DFT results

1. niobium boride (Nb2B) (space group R3m), using the Zr2B cell parameters: DFT (r2SCAN) calculated band gap 0.00 eV
2. chromium nitride (Cr3N) (space group P6322), under biaxial strain of -4.5% in the (0001) plane: DFT (PBEsol) (remark: without LO-TO splitting) highest zone-center phonon frequency 789 cm-1